First-principles data

We ran HSE06-D3//r2SCAN+rVV10 on N2O adsorbed on the α-cristobalite SiO2 (101) surface with 2.4 OSiMe3 nm⁻² and 2.4 OH nm⁻² (molecularly adsorbed at 0.61 per nm²) (remark: not checked against measurements; one of several forms of this termination; at best metastable, as a reacted form is lower in r2SCAN+rVV10) and found that its adsorption energy, defined as E(adsorbate/surface) − E(surface) − E(free adsorbate) is -0.33 eV.